{"formula": "Cs2MnF2Cl4 (100)", "sg": "I4/mmm, No. 139", "case": "thickness t = 3.4 Å", "xc": "DFT-PBEsol", "surface formation energy [J m-2]": 0.14}
{"formula": "YZrN2", "sg": "P4/mmm, No. 123", "case": "neutral zirconium on the yttrium site, 32 atoms per supercell", "xc": "rev-vdW-DF2", "N(E) within ~0.4 eV of E_F [states/eV per atom]": 0.259}
{"formula": "Fr4CuBr3", "sg": "Cmmm", "xc": "DFT-HSE06", "theoretical VBM–CBM gap [eV]": 2.50}
{"formula": "In5AlN5As", "sg": "P1, No. 1", "case": "neutral missing indium atom (site 1 of 5), 24-site supercell, all Δμ = 0 relative to the elemental phases", "xc": "DFT-r2SCAN", "remark": "doubtful: a missing or small moment may come from starting with too little spin, or none", "defect formation energy [eV]": 1.83}
{"formula": "RuRh5Al6 (001)", "sg": "Immm, No. 71", "case": "thickness t = 18.9 Å", "xc": "r2SCAN+D3(BJ)-ATM", "N(E) within ~0.2 eV of E_F [states/eV per atom]": 0.256}
{"formula": "SrNiCuSi", "sg": "P-6m2, No. 187", "case": "silver-for-copper substitution, on 1 of 8 sublattice sites", "xc": "DFT-HSE06", "N(E) within ~0.4 eV of E_F [states/eV per atom]": 0.391}
{"formula": "BaSrCaPbSe4", "sg": "P2/m", "xc": "DFT-HSE06", "average volume per atom [Å3/atom]": 30.8}
{"formula": "VMo2NbSe8", "sg": "P-6m2", "xc": "HSE06+D3(BJ)", "remark": "doubtful: the cells may be in different spin or electronic states, so their differences needn't come from the stated change", "N(E) within ~0.4 eV of E_F [states/eV per atom]": 0.192, "spin polarisation in the vicinity of the Fermi level [%]": 4.84}